Calculations on Pb4 S1 Se4 Sn1 in R3m with PBEsol yield a lowest optical phonon frequency at Γ (imaginary shown as negative) of 31.72 1/cm.